Nb_2/W2N(001), tetragonal β-Mo2N prototype, unterminated, most stable cluster geometry obtained, surface reaction not included; DFT-PBEsol (remark: the same calculation in r2SCAN+rVV10 missed its lab check; rests on an intact structure that is metastable against reacting with the surface; the surface is metastable, as it has a lower form); binding energy per atom relative to isolated adatoms (positive = bound) 0.25 eV; E_detach (one atom to an isolated adatom) 0.50 eV; E/atom above the bulk metal 1.04 eV
a single Mg adatom on Rh(100); r2SCAN+rVV10 (remark: the program warned about an electronic state); shortest distance to an Rh atom at the transition state of the lowest-barrier hop 2.50 Å; perpendicular height at the transition state for the most favourable hop, referenced to the clean surface's highest atom 2.06 Å; atoms-in-molecules (AIM) charge at the saddle point of the minimum-barrier hop 1.23 e; abs(m_s) of the adatom from Hirshfeld partitioning, saddle point of the lowest-barrier hop 0.00 μ_B
quartz (SiO2) in P3221, N atom occupying an O lattice site complexed with interstitial Na, charge -1, spin 1/2, about C1 symmetry, nucleus: O with 2 Si at 1.59 to 1.71 Å, 1.71 Å from the atom with the most spin; PBEsol on HSE06 geometries (remark: this charge is never the stable one); isotropic hyperfine interaction with the oxygen-17 nucleus -129 MHz; anisotropic ¹⁷O hyperfine coupling constant b (A∥ = a + 2b) -16.7 MHz; ¹⁷O quadrupole coupling constant -4.27 MHz; N↑ − N↓ in the atom's Voronoi cell 0.133 electrons
Fe monomer at an A step (square microfacet) on Ru(0001); RPBE (remark: the same calculation in r2SCAN+rVV10 missed its lab check on barriers); terrace hopping barrier, upper terrace 0.238 eV; E_a for hopping along the step foot 0.646 eV; step-descent barrier by hopping, from the upper step edge 0.532 eV; saddle-point energy for hopping down the step relative to the terrace-diffusion saddle point 0.488 eV; step-down diffusion barrier via atomic exchange, relative to the upper-edge site 0.610 eV; saddle-point energy for step descent by exchange relative to the terrace-diffusion saddle point 0.566 eV
(0001)-oriented hexagonal La2O3 with a hydroxylated surface carrying 10.0 OH sites per nm², Cl atom (in Cl3Zr; bonded to Zr, and to La of the surface; accepting 2 H bonds from O; one of 2 alike) of the adsorbed product of the step O-H* + ZrCl4 → O-ZrCl3* + HCl, 0.83 nm⁻² coverage; r2SCAN on r2SCAN+rVV10 geometries (remark: one of several forms of this termination; the surface is metastable, as it has a lower form; the product may have lower forms; a little less sure, as it converged slowly); Bader charge on core-ionised Cl, counting the hole's positive charge 0.03 e; Bader electron gain ΔN of the adsorbate in response to core ionization (overestimates the transferred charge) 0.21
bare m-HfO2(-111) surface, C atom (bonded to 3 H and C; one of 2 alike) of intact adsorbed acetylacetone (enol), 0.76 nm⁻² coverage; r2SCAN ΔSCF on r2SCAN+rVV10 geometries (remark: not checked against measurements; at best metastable, as a reacted form is lower); core-level C 1s binding-energy shift relative to C bonded to 3 H and C in gaseous Hacac, a mean over 2 such atoms -1.05 eV; initial-state part of the C 1s shift (relative to C bonded to 3 H and C in gaseous Hacac, a mean over 2 such atoms) 0.24 eV; final-state (screening) part of the C 1s shift (relative to C bonded to 3 H and C in gaseous Hacac, a mean over 2 such atoms) -1.29 eV
β-Si3N4 (0001) slab with 6.0 surface NH2 and 6.0 surface NH per square nanometer, etch step (*N)2(*NH)SiF + HF(g) + HF(g) → (*N)2SiF2···*NH2 + HF(g) (HF adding across the Si-N back bond (to *NH), with a second HF as the proton's relay), 1.50 nm^2 surface supercell; rev-vdW-DF2//r2SCAN+rVV10 (remark: not checked against measurements; a proton is already shared or passed in the adsorbed state); co-adsorption energy of both molecules before reaction (negative if bound) -1.62 eV
monoclinic ZrO2 in P21/c, La atom occupying a Zr lattice site complexed with a Ta atom occupying a Zr lattice site, net charge 0 e; DFT-r2SCAN (remark: such values missed their lab check); initial-state ΔBE(O 1s) vs. defect-free crystal (single atom at r = 3.1 Å from defect center) -0.05 eV; initial-state ΔBE(O 1s) vs. defect-free crystal (single atom at r = 3.3 Å from defect center) -0.20 eV; initial-state ΔBE(O 1s) vs. defect-free crystal (single atom at r = 3.4 Å from defect center) 0.26 eV; initial-state ΔBE(O 1s) vs. defect-free crystal (single atom at r = 3.6 Å from defect center) -0.20 eV; initial-state ΔBE(O 1s) vs. defect-free crystal (single atom at r = 3.8 Å from defect center) 0.30 eV; initial-state ΔBE(O 1s) vs. defect-free crystal (single atom at r = 4.1 Å from defect center) -0.26 eV
fluorinated monoclinic HfO2(-111), with 18.3 F per nm², reaction HfCl3* + F* → Hf vacancy + HfFCl3(g) at a top Hf atom (originally bonded to 6 F; already out on the surface, 6.3 Å from its lattice site), in a rebuilt form of the surface, 1.31 nm² cell; HSE06-D3(BJ)//r2SCAN+rVV10 (remark: not checked against measurements; the surface has many rebuilt forms, and lower ones may exist; the surface is metastable, as it has a lower form); etch product desorption energy 2.41 eV
activated complex through which ReF6 and AlH(CH3)2 exchange ligands in the gas phase to form ReHF5 and Al(CH3)2F, doublet path, step 2 of 2; ωB97X-D3(BJ); distance between the Re and F atoms whose bond is broken in the reaction 2.20 Å; MBO(Re–F) for the bond broken during the reaction 0.31; distance between the Al and H atoms whose bond is broken in the reaction 2.13 Å; MBO(Al–H) for the bond broken during the reaction 0.10; Re–H distance (bond formed in the reaction) 1.65 Å; MBO(Re–H) for the bond formed during the reaction 0.84
a-InGaZnO (In:Ga:Zn = 2:1:3), O atom (bonded to 2 In and 2 Zn; 2.61 Å from the defect) at an O vacancy holding one H (charge +1; as H on metal; the missing O was bonded to 4 In; nearest metals In at 2.1 Å, In at 2.2 Å, In at 2.4 Å, In at 2.7 Å and Zn at 3.0 Å); DFT-r2SCAN (remark: not checked against measurements; a learned potential made the glass; without the cell's charged background, about 0.2 eV higher per unit of positive charge; with the core hole its sign may differ); initial-state O 1s core-level binding energy shift relative to the O average in the defect-free film -0.39 eV; defect-induced initial-state shift in the O 1s binding energy of the same atom 0.27 eV
S diffusion along the Σ7 (321)[-111] symmetric tilt grain boundary in fcc Cu; DFT-r2SCAN (remark: this method missed its lab check; may depend on the cell's width); activation energy in the easiest direction minus the bulk value -0.24 eV; Q_gb,min − Q_bulk + E_seg -1.33 eV
a-Al2O3 between two W(110) contacts (6.2 extra O/nm²), O atom (bonded to 3 Al at 1.71 to 1.91 Å; 2.6 Å from the defect's centre; 5.3 Å into the amorphous Al2O3 from the electrode's outer plane) at an O vacancy (3.8 Å into the amorphous Al2O3 from the electrode's outer plane) in a stack; r2SCAN ΔSCF (remark: atoms' shifts narrowly missed their lab check; one small model of the interface; the stack has a lower, rebuilt form; includes a wider rearrangement of the stack; a lower structure may be missing); ΔE_B(O 1s) relative to the same atom in the defect-free system 1.05 eV
dissociation step *SiClOCH(CH3)2 → *CH3CH(CH3)O + *SiCl on the (0001) facet of Ti5Si3 terminated by both Si and Ti; rev-vdW-DF2 (remark: the program warned about an electronic state; the barrier may be too low, as DFT didn't follow the whole path); O-Si separation at the saddle point for the dissociating bond 2.68 Å; imaginary frequency of the transition state (magnitude, rigid slab) 46 cm^-1; net adsorbate charge at the transition state from Bader analysis -1.10 e; zero-point energy correction to the forward activation energy -0.03 eV
wurtzite GaN, Li atom occupying a Ga lattice site complexed with a Mg atom occupying a Ga lattice site, charge -1, spin 1, about Cs symmetry, nucleus: N with 2 Ga at 1.92 Å, 1 Mg at 2.04 Å and 1 Li at 2.19 Å, with the most spin; DD-PBE0 on HSE06 geometries; ¹⁴N isotropic hyperfine coupling constant 10.9 MHz; nitrogen-14 anisotropic hyperfine parameter (A∥ − a)/2 17.5 MHz; ¹⁴N nuclear quadrupole coupling constant 4.87 MHz; N↑ − N↓ in the atom's Voronoi cell 0.775 electrons
cubic W in Im-3m, randomly distributed substitutional Ag on W sites, mean over directions with stationary atoms, 6.0 defects for every 100 sites of the host lattice; PBEsol + Kubo-Greenwood (remark: spin-orbit coupling, which is left out, would probably raise it); electrical resistivity in the T → 0 limit 42.3 uOhm cm; residual resistivity per unit defect concentration 7.0 μΩ cm per % of sites